First-principles data

Compound & Space group & Functional & Result \\
\hline
NpLi4O5 & #87 & PBEsol+U & largest local magnetic moment (spin contribution) 0.990 Bohr magnetons \\
AlGa2As2P & #156 & r2SCAN & polycrystalline transverse sound velocity 3.345 km/s; elastic Debye temperature θ_D 394.5 K \\